Calculated properties

V_O–2H complex near the interface of m-HfO2(001) on a-SiO2, 5.9 Å into the monoclinic HfO2 from interface 1 | hybrid DFT (HSE06) (remark: one site in one model; its depth differs with its charge; this method missed its lab check) | isotropic Hf-177 hyperfine coupling of the atom with the most spin (charge state +1): -52.4 MHz
SiH2OC(CF3)(CHC(CF3)(O))/Rh(100) | rev-vdW-DF2 (remark: some starts fell apart, so it may be short-lived) | Si-H bond length within the adsorbate: 1.50 Å | longest C-F bond length within the adsorbate: 1.36 Å